Calculated properties

TiI4 adsorbed on Al-terminated γ-TiAl(110) precovered with 8.8 CH3 per nm², periodic surface cell of 1.37 square nanometres | rev-vdW-DF2 (remark: the surface itself rearranges; the layer rearranges into a lower form than its reference; the layer has a lower arrangement that the search missed; the search may have missed a lower arrangement of the layer; may include a further rebuilding of the surface; the layer is metastable) | net Bader charge on the adsorbate: -0.23 e | work function change on adsorption: 0.48 eV | highest harmonic wavenumber of the adsorbate: 314 cm-1
Ir(100) with adsorbed SiHSiH | rev-vdW-DF2 (remark: some starts fell apart, so it may be short-lived) | net Bader charge on the adsorbate: 1.36 e | work function change on adsorption (one adsorbate per 1.19 nm²): -0.37 eV | highest harmonic wavenumber of the adsorbate: 2105 cm-1